DFT results

Compound & Case & Functional & Remark & Result \\
\hline
the reaction RuCp2* → Ru(Cp)* + (Cp)* on Ru(10-15) precovered with 1.8 (Cp) per nm² & 1.69 nm² cell & RPBE//rev-vdW-DF2 & the barrier may be too high, as the path starts above the reactants' lowest state & energy of the transition state relative to the gas-phase reactant 1.76 eV \\
reaction Ir(EtCp)(cod)* → Ir(cyclo[CCH2CH2CHCHCH2CH2CH])(EtCp)* + H* on Ir(111) precovered with 0.6 (EtCp) per nm² & 1.61 nm² cell, cod: 1,5-cyclooctadiene & RPBE//rev-vdW-DF2 & any barrier to entering the layer is left out & energy of the transition state relative to the gas-phase reactant 1.64 eV \\
reaction Mo((CH3)3CN)2(N(CH3)2)2* → Mo((CH3)3CN)2(CH3NCH2)(N(CH3)2)* + H* on Mo(110) precovered with 9.1 O per nm² & slab cell with a surface area of 1.75 nm² & rev-vdW-DF2 & this method missed its lab check on clean surfaces' barriers; the barrier may be too high, as the path starts above the reactants' lowest state; the layer rearranges into a higher form than its reference, and a lower one may exist & energy of the transition state relative to the gas-phase reactant -2.39 eV; energy of the transition state less that on the clean surface, both relative to the gas 1.87 eV \\
elementary step SiH$_3$F* → SiH$_2$F* + H* on Si-terminated MoSi$_2$(10-11) (hexagonal phase) & - & RPBE//rev-vdW-DF2 & the saddle is mainly another motion than the bond's breaking & energy of the transition state relative to the gas-phase reactant 0.43 eV \\
surface decomposition of SiClI$_3$* to SiClI$_2$* + I* on the Si termination of TiSi$_2$(111) in the C54 phase & - & RPBE//rev-vdW-DF2 & - & energy of the transition state relative to the gas-phase reactant 0.70 eV \\
the reaction SiH3N(C(CH3)(NCH3))(CH3)* → Me-amd* + SiH3* on Rh(111) & Me-amd: N,N'-dimethylacetamidinate & rev-vdW-DF2 & this method missed its lab check; it probably has a faster way to split; only an estimate, as no saddle converged; a reactant or product has no intact minimum & energy of the transition state relative to the gas-phase reactant -0.53 eV \\
reaction AlH3(N(CH3)3)* → AlH2(N(CH3)3)* + H* on Al-terminated θ-CuAl2(001) precovered with 8.2 Cl per nm² & slab cell with a surface area of 1.46 nm² & rev-vdW-DF2 & this method missed its lab check on clean surfaces' barriers; the saddle has no imaginary mode on a rigid slab; the surface itself rearranges; the layer rearranges into a higher form than its reference, and a lower one may exist; any barrier to entering the layer is left out & energy of the transition state relative to the gas-phase reactant -1.51 eV \\
CH$_3$CH$_2$CH$_3$_ads → CH$_3$CH$_2$CH$_2$_ads + H_ads step on the Ru/Si-terminated surface of CsCl-type RuSi(110) & - & RPBE//rev-vdW-DF2 & - & energy of the transition state relative to the gas-phase reactant 1.59 eV \\
reaction Ni(iPr-amd)2* → Ni(CH3CH(CH2)NC(CH3)NCH(CH3)CH3)(iPr-amd)* + H* on Al/Ni-terminated NiAl(110) precovered with 2.4 CH3 per nm² & 1.64 nm² cell, iPr-amd: N,N'-diisopropylacetamidinate & RPBE//rev-vdW-DF2 & any barrier to entering the layer is left out & energy of the transition state relative to the gas-phase reactant 3.09 eV \\